{"formula": "InGaNAs", "sg": "P3m1", "case": "+1% biaxial strain in the (11-20) plane, other dimensions held", "xc": "DFT-r2SCAN", "density of states within about 0.2 eV of the Fermi level [states/eV per atom]": 0.086, "energy relative to the unstrained cell [meV/atom]": 2.537, "mean in-plane stress, positive in tension [GPa]": 2.169}
{"formula": "TaPtS2Se2", "sg": "P-3m1", "xc": "DFT (LDA)", "density of states within about 0.2 eV of the Fermi level [states/eV per atom]": 0.351}
{"formula": "half-Heusler DyPtBi", "xc": "DFT-PBE", "density of states within about 0.2 eV of the Fermi level [states/eV per atom]": 5.219, "mean Fermi velocity [10⁵ m/s]": 0.290, "spin polarisation near the Fermi level [%]": -96.95, "largest spin moment on one atom [μB]": 4.794}
{"formula": "WReSe2Te2", "sg": "P3m1", "xc": "PBE+rVV10L", "density of states within about 0.2 eV of the Fermi level [states/eV per atom]": 0.578}